[HSE06 on r2SCAN geometries] amorphous Ga-Zn-O with Ga:Zn = 5:1, O atom (bonded to 3 Ga; to 2 Ga without the defect; 2.51 Å from the defect) at an O vacancy (charge 0; the missing O was bonded to 3 Ga and 1 Zn; nearest metals Ga at 1.6 Å, Ga at 1.8 Å, Ga at 2.1 Å, Zn at 2.7 Å and Ga at 3.5 Å) (remark: such values missed their lab check; a learned potential made the glass): C_Q (e²qQ/h) of ¹⁷O = -4.71 MHz
[HSE06-D3(BJ)//r2SCAN+rVV10 with a CCSD(T) cluster correction] Si(100)-(2×1), with one F on each dimer atom, etch step (*Si)SiF3 + Cl(g) → *Si• + SiClF3(g) (Cl• breaking the last Si-Si back bond; once the site has reacted with 2 F2), 1.18 nm² cell (remark: this method missed its lab check on barriers; a barrierless path may exist; its electronic state is in doubt; semilocal DFT tends to lower or remove radicals' barriers; without the halogen atom's spin-orbit coupling): energy of the TS referenced to the separated reactants = 0.38 eV
[harmonic transition-state theory on rev-vdW-DF2] the reaction Al(N(CH3)2)3* + CoCl2* → Al(N(CH3)2)3Cl* + CoCl* on Al/Co-terminated CoAl(110) (remark: this method missed its lab check on barriers; the program warned about an electronic state; the barrier may be far too high, as the path may not begin at the reactant's lowest pose): log10 of the forward rate constant in s⁻¹ at 200 °C, per site at unit coverages = 2.7, log10 of the forward rate constant in s⁻¹ at 300 °C, per site at unit coverages = 4.3, log10 of the forward rate constant in s⁻¹ at 400 °C, per site at unit coverages = 5.5, log10 of the reverse rate constant in s⁻¹ at 300 °C, per site at unit coverages = 6.3
[rev-vdW-DF2] diffusion of the interstitial C along the coincidence interface of Al-terminated θ-CuAl2(001) with two sheets of graphene, matched at 3:20 surface cells, rotated by 15°, graphene strained by 3.5% and -0.4% (remark: the same calculation in r2SCAN missed its lab check; an idealized interface): segregation energy of the defect from the CuAl2 lattice interior (negative = trapped at the boundary) = 0.17 eV
[HSE06 hybrid DFT] intact Ge–O bond near the interface between HfO2 and Ge(001), 0.0 Å into the Ge from interface 1, the upper (001) face of Ge against HfO2, total charge 0, reaction: Ge-O + H2 → Ge-H + H-O (remark: one path at one site in one model; the bonds that change differ from those named; an end point may not be fully relaxed; the path dips below its start; not checked against measurements): activation barrier in the forward direction = 1.68 eV
[r2SCAN+rVV10] TiN/Al0.67Sc0.33N/TiN stack in short circuit ((0001)-oriented wurtzite film, Ti-terminated (111) electrodes), 8 cation planes thick, zigzag ordering of the rarer cation, rock-salt TiN electrode strained to the film, abrupt single-domain, Pt substituted for all metal of the first electrode plane at the top interface, P oriented toward the top interface (remark: not checked against measurements; the electrode is strained by up to 5.6%; an electrode reconstructed): P_z(film center)/P_z(bulk) = 108 %
[PBE0-D3(BJ)/SMD//B3LYP-D4] H3PO4-assisted aqueous hydrolysis of the B-N bond in the boron nitride cluster model B(NH2)2-NHB(NH2)2, extra explicit waters: 3, etchant: 1 M, mechanism: associative, path: alternative to the lowest found (remark: this method missed its lab check): Δ‡G at 25 °C (greatest increase from the reactants or any preceding local minimum) = 63.6 kJ mol⁻¹
[r2SCAN on HSE06 geometries] β-trisilicon tetranitride, Mg-on-Si substitution complexed with a C-on-Si substitution, charge -1, spin 1/2, about C1 symmetry, nucleus: Mg with 4 N at 1.94 to 2.02 Å, part of the defect, 3.24 Å from the atom with the most spin: C_Q(²⁵Mg) = 6.51 MHz, N↑ − N↓ in the atom's Voronoi cell = -0.002 electrons
[r2SCAN meta-GGA] O-vacancy–2H complex near the interface of a Si4O5N2 overlayer on Si(001), at a depth of 1.5 Å in amorphous Si4O5N2 from interface 1 (remark: one site in one model; this method missed its lab check): Si–H interatomic distance, q = 0 = 1.462 angstrom, silicon–hydrogen harmonic stretching wavenumber, charge state 0 = 2314 1/cm, Si-H stretching-mode wavenumber including anharmonicity, charge state 0 = 2244 1/cm, harmonic Si-D bond-stretching wavenumber, charge state q = 0 = 1665 1/cm, Si-D stretch frequency including anharmonicity, defect charge 0 = 1629 1/cm
[PBEsol on r2SCAN+rVV10 geometries] a free-standing (112) film of 8 cation layers cut from tetragonal (P42/nmc) Hf0.5Zr0.5O2, indexed on a 3.6 × 3.6 × 5.2 Å cell, Hf and Zr in alternate planes, with 1 HCl taken up on each face per 37 Å² cell (remark: not checked against measurements; it may have no barrier to the lower form; sensitive to the arrangement of H; only metastable): absolute value of the vacuum-level discontinuity across the film = 0.13 eV
[harmonic transition-state theory on r2SCAN+rVV10//rev-vdW-DF2] elementary step SiBrN(CH3)2* + * → SiN(CH3)2* + Br* on Mo5Si3(110) with Si termination (remark: the same calculation in rev-vdW-DF2 missed its lab check on barriers): log10 k_fwd (s⁻¹) at 200 °C = 8.0, log10 k_fwd (s⁻¹) at 300 °C = 8.9, log10 k_fwd (s⁻¹) at 400 °C = 9.4, log10 of the reverse rate constant in s⁻¹ at 300 °C, per site at unit coverages = 2.7
[r2SCAN+rVV10 on rescaled r2SCAN geometries] niobium disilicide (space group P6222), C bound to the Si vacancy, carbon with 3 Si in its first coordination shell (remark: not checked against measurements): vacancy trapping energy of interstitial carbon neglecting zero-point energy (positive when trapping is favorable) = 1.87 eV, C–vacancy binding energy (relative to interstitial C, positive for attraction, with r2SCAN ZPE correction) = 1.86 eV
[HSE06 hybrid DFT] F interstitial in low-density amorphous InGaZnO4 (5.24 g/cm³) (remark: a learned potential made the glass; not checked against measurements; a lower hop is often missed; one hop doesn't show how mobile it is): SD of the lowest hop barrier over sites, F hopping at charge -1 = 0.49 eV
[RPBE ΔSCF on r2SCAN+rVV10 geometries] pristine aluminum (111) substrate, surface Al atom (bonded to 6 Al, and to F of the adsorbate; 0.3 Å above the adsorbate-free surface's top heavy atom) beside reacted MoF6 (split into F4Mo (on Al) and 2 × F (on Al)), adsorbed at an areal density of 0.91/nm² (remark: its lab check passed, but had no case like this; other products may be lower): Al 2p3/2 core-level binding energy (CLBE, Fermi-level reference, aligned to one measured peak) = 72.90 eV, Al 2p3/2 CLS relative to the substrate component = 0.26 eV
[HISS] oxygen-vacancy–hydrogen complex near the interface of an amorphous Al2O3 film on amorphous InGaZnO4, at a depth of 6.6 Å in amorphous InGaZnO4 from interface 2 (remark: one site in one model; a lower structure may be missing; the passivant doesn't stay bonded at the defect; includes a wider rearrangement of the stack; its depth differs with its charge; not checked against measurements): energy released on binding a free H atom, with the defect in charge state +2 both before and after = 2.07 eV
[r2SCAN ΔSCF] cubic indium sesquioxide, Zn-on-In substitution complexed with a Mg-on-In substitution, charge 0, on the In site with 6 O at 2.13 to 2.23 Å, atom: O with 1 O at 1.52 Å, 1 Mg at 2.05 Å and 2 In at 2.37 to 2.39 Å, 2.1 Å from the defect (remark: such values missed their lab check; less sure, as charge may have moved towards the hole): O 1s core-electron binding energy shift (ΔCEBE) relative to the pristine lattice = 2.08 eV, final-state contribution to the O 1s core-level shift relative to the perfect crystal = 0.25 eV